{"compound": "Ca-Mn-Bi compound CaMnBi2", "space_group": "P4/nmm, No. 129", "system": "(100) face, CaMnBi2 termination above CaMnBi2", "method": "r2SCAN+rVV10", "work function [eV]": 3.88}
{"compound": "tantalum aluminum carbide Ta3Al2C", "space_group": "P4132, No. 213", "system": "(100) face, Al termination above Ta", "method": "r2SCAN meta-GGA", "work function [eV]": 4.20}
{"compound": "NbO2", "space_group": "C2/m", "system": "(20-1) surface, ending in O over Nb and O", "method": "r2SCAN meta-GGA", "work function [eV]": 2.78}
{"compound": "Tm6Ni2Ga", "space_group": "Immm", "system": "(100) surface, ending in Tm over Tm and Tm2Ni2Ga", "method": "r2SCAN meta-GGA", "work function [eV]": 2.93}
{"compound": "Y-Mg compound Y2Mg17", "space_group": "R-3m, No. 166", "system": "(0001) face, 3 Mg termination above 3 Mg and 3 Mg", "method": "r2SCAN meta-GGA", "work function [eV]": 3.81}
{"compound": "silver ruthenium fluoride Ag2RuF8", "space_group": "C2/m, No. 12", "system": "(001) face, AgF2 termination above 2 F", "method": "r2SCAN meta-GGA", "work function [eV]": 7.23}
{"compound": "V4Zn5", "space_group": "I4/mmm", "system": "(110) surface, ending in 3 Zn over V2Zn", "method": "r2SCAN meta-GGA", "work function [eV]": 4.36}
{"compound": "molybdenum phosphide Mo3P", "space_group": "I-42m, No. 121", "system": "(100) face, Mo termination above P (out of Mo2P), 2 Mo (out of Mo2P) and 2 Mo", "method": "r2SCAN meta-GGA", "work function [eV]": 3.72}